Calculated properties

crystal & symmetry & functional & states at the Fermi level [per eV per atom] \\
\hline
Mn9Fe4Ga11 & Cmmm & r2SCAN & 0.53 \\
In2Zn2Pd4Ba3 & P-3m1 & r2SCAN & 0.36 \\
ZnFe8Sc3 & R3m & r2SCAN & 0.51 \\
SrRh2As2 & I4/mmm & r2SCAN & 0.63 \\
Ni4Ca3B4N3 & I4/mmm & r2SCAN & 0.33 \\
Zn4AuPd & C2/m & r2SCAN & 0.36 \\
Zn4Ag4Ba3 & Immm & r2SCAN & 0.58 \\
LaCaSr2S4 & P2/m & r2SCAN+rVV10 & 0.25 \\